crystal	space group	system	functional	remark	result
SiO$_{2}$/4H-SiC stack with (0001) and (000-1) interfaces (model 3)	-	C atom (bonded to 3 Si at 1.87 to 2.00 Å and 1 P at 1.90 Å; bonded to the added P; 1.3 Å into the 4H-SiC from the interface at the Si face (0001) of 4H-SiC) at a Si dangling bond (backed by three C) with P in place of the Si (charge 0; 0.5 Å into the 4H-SiC from the interface at the Si face (0001) of 4H-SiC) in a stack	r2SCAN ΔSCF on HSE06 geometries	atoms' shifts narrowly missed their lab check; one small model of the interface	core-level C 1s binding-energy shift (relative to the same atom without the defect) 0.33 eV
monoclinic P21/c HfO$_{2}$ co-doped with Al (6.25%) and W (3.12%) on the cation sublattice	-	stress-free, Hf$_{29}$Al$_{2}$WO$_{64}$ SQS supercell, one configuration	r2SCAN+rVV10	-	monoclinic angle 99.0 degrees; volume per cation site 33.91 Å³
reaction Ti(CH3)(NH2)Cp2* + H* → Ti(NH2)Cp2* + CH4* on N/Ti-terminated TiN(100)	-	-	RPBE//rev-vdW-DF2	this method puts whole depositions too far uphill	reaction energy (each species adsorbed separately) -0.82 eV
a-In-Zn-O (cation ratio In:Zn = 2:1)	-	In atom (bonded to 5 O at 2.08 to 2.19 Å), melt-quench model no. 3, without defects	r2SCAN with semicore states	such values missed their lab check, which had only other elements; a learned potential made the glass	quadrupole coupling C_Q of ¹¹⁵In 146 MHz
the reaction SiCl4* → SiCl3* + Cl* on Ru/Si-terminated CsCl-type RuSi(110) precovered with 12.3 F per nm²	-	0.97 nm² cell	harmonic transition-state theory on RPBE//rev-vdW-DF2	the layer has a lower arrangement that the search missed; the surface itself rearranges; counts from the reactant's rearranged layer; the top may be too high, as its layer is in a higher form than the reactant's; may include a further rebuilding of the surface; only an estimate, as no saddle converged; DFT didn't follow the whole path	log10 of the reaction probability per collision from the gas (300 °C, if the layer doesn't block it) -53.8
the aqueous cleavage of the Si-H bond of Si-H on the dimer of a nine-atom cage cut from Si(100) and capped with H (a cluster model of silicon) by acid hydrolysis with H3O⁺	-	3 further explicit waters, etchant at 1 mol/L, direct path with no adduct	r2SCAN-D4/SMD//B3LYP-D4	this method missed its lab check; the change with temperature is unreliable; probably too high, as the hydronium must stay beside the bond	log10 of the Eyring rate per bond in s⁻¹ (80 °C, 1 mol/L of etchant) -11.7; log10 of the Eyring rate per bond in s⁻¹ (160 °C, 1 mol/L of etchant) -8.9
reactant complex of the gas-phase ligand exchange SiH3N(CH3)2 + In(CH3)3 → SiH2(CH3)(N(CH3)2) + InH(CH3)2	-	2S+1 = 1	ωB97M-V//ωB97X-D3(BJ)	not checked against measurements	enthalpy at 298 K relative to the separated reactants -63.1 kJ/mol
wurtzite CdSe, space group P6₃mc (No. 186), doped with Al at 2.78% of the Cd sites (4.9×10^20 cm^-3)	-	periodic impurity array (q = 0), undoped r2SCAN+rVV10 latt. params., w/o SOC	LAK on r2SCAN geometries	not checked against measurements	Fermi level above the conduction band edge (undoped host with as many electrons in jellium) 1.017 eV
monoclinic hafnium(IV) oxide	P2$_{1}$/c, No. 14	silicon–aluminum defect pair (SiHf–AlHf), charge 0, spin 1/2, about C1 symmetry, nucleus: Si with 4 O at 1.64 to 1.66 Å, part of the defect, 2.87 Å from the atom with the most spin	r2SCAN on HSE06 geometries	a lower, rearranged state exists; the isotropic part lacks core polarization	isotropic ²⁹Si hyperfine coupling a 18.9 MHz; axial ²⁹Si hyperfine coupling b (A∥ = a + 2b) -0.56 MHz
NiSi	Pnma	F-O pair (F off-centre on a vacant Si site and O off-centre on a vacant Ni site), MnP type structure, 96-site supercell, 4.47 Å apart, on lattice sites 4.04 Å apart, sharing no host neighbours, F beside 3 Ni, O beside 3 Si	PBEsol on rescaled r2SCAN geometries	not checked against measurements; may include binding to the vacancies beside the guests; the interaction reaches far, so further shells and periodic images may matter	binding energy (positive if they attract) -0.099 eV
AlIr	Pm$\bar{3}$m, No. 221	N atoms dispersed at random in the lattice interstices, 11.8 per 100 lattice sites, initial site selected by a machine-learning potential	DFT (PBEsol)	the interstitials may not be on their most stable site; many interstitials left their starting site	density of states at the Fermi level 0.23 states/(eV atom)
Pca2₁ Hf$_{0.75}$Zr$_{0.25}$O$_{2}$ with 6.25% Ba on cation sites, compensated by vacancies on 3.12% of O sites	-	stress-free, Hf$_{23}$Zr$_{7}$Ba$_{2}$O$_{62}$ SQS supercell, one configuration	DFT (LDA)	-	mean static permittivity (at fixed strain) 22.3; static permittivity along the long axis a (at fixed strain) 20.5; static permittivity along b (at fixed strain) 22.8; static permittivity along the polar axis c (at fixed strain) 23.7